Simulation summary

CaIrGaSi (space group R3m) was studied in DFT (r2SCAN), where its calculated density equals 6.973 g cm⁻³, its average nearest-neighbour interatomic distance equals 2.615 Å, its lattice constant a equals 4.126 Å, its lattice constant c equals 16.00 Å and its mean Si-site bond distance (CN = 6) equals 2.578 Å.
orthorhombic Lu3SeP2 (space group Immm) was studied in DFT (PBEsol), where its calculated density equals 8.930 g cm⁻³, its average nearest-neighbour interatomic distance equals 2.697 Å, its lattice constant a equals 3.869 Å, its lattice parameter b equals 5.484 Å, its lattice constant c equals 11.67 Å and its mean Lu-site bond distance (CN = 6) equals 2.744 Å.